First-principles data

We ran HSE06 hybrid DFT on monoclinic C$_{13}$H$_{9}$Cu$_{2}$N$_{3}$O$_{4}$ (Pc, #7) and found that its calculated band gap is 2.9 eV. We ran r2SCAN meta-GGA on tetragonal BaB$_{2}$C$_{2}$ (P4/mbm, #127) and found that its shear modulus is 84.5 GPa, its Young's modulus is 207 GPa, its Poisson ratio is 0.23, its density is 4.57 g/cm³, its hydrostatic bulk modulus is 114 GPa and its universal anisotropy index is 1.6. When tetragonal Ba$_{2}$SrPd$_{4}$Bi$_{3}$ (P$\bar{4}$m2, #115) is calculated with r2SCAN+rVV10, the nearest neighbours (Pd–Bi) is 2.71 Å, the nearest neighbours (Sr–Pd) is 2.92 Å and the nearest neighbours (Ba–Pd) is 3.53 Å. We ran r2SCAN meta-GGA on monoclinic FeNiPd (C2/m, #12) and found that its formation energy is -0.1 eV per atom. When monoclinic VO(PO$_{4}$) (C2/c, #15) is calculated with r2SCAN shifted to the HSE06 gap, the refractive index at 589 nm (perpendicular to the bc plane) is 2.55, the refractive index at 589 nm (along b) is 2.67 and the refractive index at 589 nm (along c) is 3.29. When trigonal SiTe (P$\bar{3}$m1, #164) is calculated with r2SCAN+rVV10, the calculated band gap is 0.0 eV. Experimentally, SiTe (amorphous) has an optical gap of 1.24 eV (mobility edge to mobility edge transition, pump-probe reflectivity). When tetragonal NbNi$_{6}$Te$_{2}$ (I4mm, #107) is calculated with r2SCAN meta-GGA, the resistivity times mean free path along worst axis is 40.8 ×10⁻¹⁶ Ω m². We ran r2SCAN meta-GGA on Ti2NbSnN (Cmcm) and found that its reflectance (450 nm) is 44 %, its reflectance (550 nm) is 46 %, its reflectance (633 nm) is 52 % and its reflectance (650 nm) is 53 %. When orthorhombic CsAuCmTe$_{3}$ (Cmcm, #63) is calculated with r2SCAN+rVV10, the calculated band gap is 0.0 eV. When LaYIr2Ga4 (Amm2) is calculated with r2SCAN meta-GGA, the mean interband ε2 from 800 to 2500 nm is 29. When trigonal Sc$_{3}$AuZn$_{2}$ (P$\bar{3}$m1, #164) is calculated with r2SCAN meta-GGA, the absorption of a small sphere in water (400 to 700 nm) is 20 μm²/μm³ and the absorption of a small sphere in water (700 to 1350 nm) is 8.9 μm²/μm³. When tetragonal K$_{2}$BaSb$_{2}$O$_{7}$ (I4/mmm, #139) is calculated with r2SCAN meta-GGA, the nearest neighbours (Sb–O) is 1.88 Å, the nearest neighbours (K–O) is 2.65 Å and the nearest neighbours (Ba–O) is 2.78 Å.